| Formula | Symmetry | Functional | Result |
|---|---|---|---|
| PbLiRbS₂ | C2/m | r2SCAN+rVV10 | exfoliation energy 15.3 meV/Å²; exfoliation energy 58 meV/atom; layer ionisation energy 4.65 eV |
| C₁₄H₁₄MnN₂O₅S₂ | C2/c | r2SCAN+rVV10 | exfoliation energy 20.1 meV/Å²; exfoliation energy 26 meV/atom; layer ionisation energy 3.97 eV; layer electron affinity 2.03 eV |